Calculated properties

Within r²SCAN on r²SCAN+rVV10 geometries, a surface W atom (bonded to 10 W, and to O and Cl of the adsorbate; 0.1 Å above the adsorbate-free surface's top heavy atom) beside the adsorbed product of the step MoO2Cl* → MoO2* + Cl* (earlier: MoO2Cl2 dissociates at its bond to Cl) on pristine tungsten (110) substrate (surface concentration Γ = 0.88 nm⁻²) (remark: the product may have lower forms) is found to have a Q_Bader of W (ground state) of 0.41 e and a W Bader charge (core-hole state, incl. hole charge) of -0.13 e.